Simulation summary

Calculations on MnSc2Se2S2 (Cm) (at 300 K) with DFT-r2SCAN yield a phonon thermal conductivity of 2.6 W/mK, an isotopically pure lattice thermal conductivity of 2.6 W/mK, a lattice thermal conductivity at a crystallite size of 100 nm of 2.0 W/mK, a lattice thermal diffusivity of 1.5 mm²/s, a volumetric specific heat at constant volume of 1.78 MJ/(m³ K) and a specific-heat-weighted anharmonic phonon linewidth in percent of frequency of 2.4. With DFT-r2SCAN, we obtain for hafnium zirconium palladium antimonide (HfZr₂Pd₄Sb₄) (I-42m, no. 121) (calculated at 300 K) a phonon thermal conductivity of 7.2 W/mK, an isotopically pure lattice thermal conductivity of 7.3 W/mK, a lattice thermal conductivity at a crystallite size of 100 nm of 3.7 W/mK, a lattice thermal diffusivity of 4.1 mm²/s, a volumetric specific heat at constant volume of 1.74 MJ/(m³ K) and a specific-heat-weighted anharmonic phonon linewidth in percent of frequency of 0.57. Calculations on Al₃ITe₃ (Pnma, no. 62) (calculated at 300 K) with r2SCAN+rVV10 yield an a-axis phonon thermal conductivity κph of 0.66 W/mK, a κ_lat (b axis) of 6.1 W/mK and a c-axis lattice thermal conductivity of 0.48 W/mK. Calculations on germanium diphosphide (Pbam, no. 55) (calculated at 300 K) with r2SCAN+rVV10 yield an a-axis phonon thermal conductivity κph of 8.1 W/mK, a κ_lat (b axis) of 2.6 W/mK and a c-axis lattice thermal conductivity of 55 W/mK.